Calculated properties

An O atom (bonded to 1 In, 1 Ga and 1 Zn; to 1 In, 1 Ga and 2 Zn without the defect; 2.16 Å from the defect) at an O vacancy (charge 0; the missing O was bonded to 2 In and 1 Ga; nearest metals In at 1.7 Å, In at 1.8 Å, Ga at 2.2 Å, Ga at 2.9 Å and In at 3.4 Å) in InGaZnO4 (amorphous, low density, 5.24 g/cm³) was studied in r²SCAN (remark: not checked against measurements; a learned potential made the glass; with the core hole its sign may differ), where its initial-state O 1s binding-energy shift (relative to its element's mean in the defect-free film) equals -0.47 eV and its initial-state O 1s binding-energy shift (relative to the same atom without the defect) equals -0.48 eV.